Computed values

Calculations on Re on In's site in InAl7N8 (Cm) (an ordered alloy) with HSE06 hybrid DFT yield a shortest Re–N separation, defect charge +4 of 1.81 Å, an off-center distance of the Re dopant, charge state +4 of 0.04 Å, a shortest Re–N separation, defect charge +3 of 1.85 Å, an off-center distance of the Re dopant, charge state +3 of 0.05 Å, a shortest Re–N separation, defect charge +2 of 1.90 Å and an off-center distance of the Re dopant, charge state +2 of 0.08 Å.
With harmonic transition-state theory on RPBE//rev-vdW-DF2, we obtain for the reaction RhCl3* → RhCl2* + Cl* on Si-terminated MnP-type RhSi(011) (axes b < a < c) precovered with 8.2 I per nm² (1.58 nm² cell) (remark: the layer rearranges into a higher form than its reference, and a lower one may exist; the saddle has no imaginary mode on a rigid slab; may be too fast, as any rise to the separated fragments isn't counted) a log10 of the forward rate constant in s⁻¹ at 200 °C of 7.2, a log10 of the forward rate constant in s⁻¹ at 300 °C of 8.2 and a log10 of the forward rate constant in s⁻¹ at 400 °C of 8.9.
Calculations on mercury-doped GaSb (F-43m) with a dopant concentration of 5.5×10²⁰ atoms/cm³ (3.12% of the gallium replaced) (periodic array of neutral dopants, at the undoped r2SCAN+rVV10 lattice, no spin-orbit coupling) with LAK on r2SCAN geometries (remark: not checked against measurements) yield a cell volume times rms matrix element of the dopant potential between valence states separated by 0.52 Å⁻¹ and lying 0.30 eV from the band edge of 110 eV Å³.
With r2SCAN ΔSCF on HSE06 geometries, we obtain for an O atom (bonded to 2 Si at 1.64 to 1.65 Å with an angle of 157°; 3.5 Å from the defect's centre; 1.8 Å into the amorphous SiO2 from the interface) at a Ge dangling bond (backed by two Ge and one Si) (charge 0; spin moment 1 μB; 0.5 Å into the Si0.25Ge0.75 from the interface) in a stack of SiO$_{2}$/Si$_{0.25}$Ge$_{0.75}$(001) stack (unstrained substrate) (remark: atoms' shifts narrowly missed their lab check; one small model of the interface; the alloy is an ordered stand-in; the mean of any spin-split line) a ΔE$_{B}$(O 1s) referenced to the average line position inside the a-SiO$_{2}$ layer without the defect of -0.52 eV.
With optB88-vdW//rev-vdW-DF2, we obtain for SiH3Cl adsorbed on Si-terminated TaSi2(10-12) precovered with 6.5 I per nm² (1.53 nm² cell) (remark: the same calculation in rev-vdW-DF2 missed its lab check on clean surfaces; the surface itself rearranges; an adsorbed state may be short-lived; it may split as it lands; it binds differently on the clean surface) an adsorption energy difference from the bare surface (positive if weaker) of 0.46 eV.
Calculations on Ga-site Au (AuGa) in β-Ga$_{2}$O$_{3}$ (charge -1, spin 1/2, on the Ga site with 6 O at a mean 2.00 Å, about C1 symmetry, nucleus: Ga with 4 O at 1.80 to 1.86 Å, 3.37 Å from the atom with the most spin) with PBEsol on HSE06 geometries yield a ⁶⁹Ga quadrupolar coupling constant C$_{Q}$ of 20.3 MHz and a Voronoi atomic spin population ρ of 0.005 electrons.
Calculations on a 3-atom Al cluster on bare rutile TiO2(110) (lowest form found, unreacted with the surface) with rev-vdW-DF2 (remark: the same calculation in r2SCAN+rVV10 missed its lab check; an atom lies within the surface; the lowest form lies wholly beneath the top layer; the intact adatom is only metastable; the program warned about an electronic state; depends on the slab's thickness) yield a binding energy per atom relative to isolated adatoms (positive = bound) of -0.37 eV and an energy to remove one atom from the cluster as an isolated adatom of -0.84 eV.
Calculations on the band of the antisymmetric deformation of CH3 bonded to N (mixed with the umbrella of CH3 bonded to N; 12 modes per cell) at the reacting site after the step La-O-H* + Hf(NMe2)4 → La-O-Hf(NMe2)3* + HNMe2 (earlier: LaCp3 binds at O-H and loses Cp as CpH, then H2O replaces the grafted group's Cp with OH, releasing CpH (twice)) on α-cristobalite SiO$_{2}$(101) slab bearing 4.9 single silanols (≡Si-OH) per square nanometer of surface (1.6 nm² cell) with DFT (PBEsol) (remark: such values missed their lab check in r2SCAN+rVV10; another conformer than in r2SCAN+rVV10; other bonds also changed, which the equation doesn't show; the product may have lower forms) yield an intensity-weighted band center in the harmonic approximation of 1416 1/cm.
Calculations on Al on the N site (AlN) in AlN (net spin 2 μB at charge +2 and 3 μB at charge +1) with r2SCAN meta-GGA yield a total mass-weighted distortion ΔQ (+2/+1) of 3.77 amu^½ Å and a max. atomic displacement, +2/+1 of 0.47 Å.
With PBEsol (partly with r2SCAN force constants) + T-matrix and Boltzmann transport, we obtain for Si on Zr's site in monoclinic ZrO2 (P21/c) (neutral, Si relaxed off the site, 1e20 defects/cm³, averaged over directions) (remark: the same calculation in r2SCAN missed its lab check; the host's anharmonic force constants fit less well than usual) a loss of lattice thermal conductivity (LTC) at 300 K of 22 % and a 300 K thermal resistivity rise due to defects of 26 m K/kW.
Calculations on a defect pair of Hf-site Si and a vacancy on the O sublattice (SiHf–VO) in ordered Hf$_{0.5}$Zr$_{0.5}$O$_{2}$ (Pc) (polar orthorhombic phase, Hf and Zr in alternate (001) planes, charge -1, spin 1/2, on the O site with 2 Hf and 1 Zr at a mean 2.11 Å, about C1 symmetry, nucleus: Hf with 6 O at 2.01 to 2.28 Å, 3.29 Å from the atom with the most spin) with HSE06 hybrid DFT yield a Voronoi atomic spin population ρ of 0.062 electrons, an atomic s spin population ρ$_{s}$ (PAW sphere) of 0.001 electrons, a site-projected net spin of p character (PAW sphere) of 0.002 electrons and a d contribution to the site's PAW-sphere spin magnetisation of 0.036 electrons.
With LAK on r2SCAN geometries, we obtain for a Ga atom (bonded to 4 O; 3.03 Å from the defect) at interstitial H (charge -1; as H on metal; nearest metals Ga at 1.6 Å, In at 2.3 Å, Ga at 3.0 Å, In at 3.1 Å and Ga at 3.2 Å) in In-Ga-O in the amorphous phase (In:Ga at. ratio 1:5) (remark: such values missed their lab check; a learned potential made the glass; usually not the lowest form at this charge) a ⁷¹Ga quadrupolar coupling constant C_Q of -10.4 MHz.
Calculations on the decomposition of adsorbed SiIN(C(CH$_{3}$)(NCH$_{3}$))(CH$_{3}$) to adsorbed SiN(C(CH$_{3}$)(NCH$_{3}$))(CH$_{3}$) and adsorbed I over the Co/Si-terminated (110) surface of CoSi$_{2}$ with RPBE//rev-vdW-DF2 (remark: not checked against measurements) yield a Δ$_{r}$E for separately adsorbed species of -1.09 eV.
Calculations on an ordered alloy with Te substituting for 1 of 16 Si atoms in Si (Fd-3m) (neutral Si15Te cell of symmetry R3m) with r2SCAN meta-GGA (remark: a metastable form, as the cell has a lower one with no load; good to about 1 Å³) yield a ΔV per Te atom vs. the undoped host of 10.2 Å³.
With RPBE, we obtain for Hf diffusion along the Σ11 symmetric tilt grain boundary of fcc Rh with boundary plane (113) and tilt axis [1-10] (remark: the same calculation in r2SCAN missed its lab check) an excess energy of Hf on a substitutional site over the most favorable Hf configuration there of 0.00 eV and an energy of substitutional Hf paired with an Rh-site vacancy, relative to the lowest-energy Hf state there of 0.92 eV.
Calculations on an O atom (bonded to 2 In and 2 Zn; 3.31 Å from the defect) at an O vacancy (charge +2; the missing O was bonded to 2 In and 1 Zn; nearest metals In at 2.4 Å, Zn at 2.6 Å, In at 2.8 Å, In at 3.0 Å and In at 3.1 Å) in In-Zn-O in the amorphous phase (In:Zn at. ratio 2:1) with r2SCAN meta-GGA (remark: not checked against measurements; a learned potential made the glass; without the cell's charged background, about 0.2 eV higher per unit of positive charge; with the core hole its sign may differ) yield an initial-state O 1s core-level binding energy shift relative to the O average in the defect-free film of 0.14 eV and an O 1s binding energy shift without final-state effects, relative to the same atom in the absence of the defect of -0.18 eV.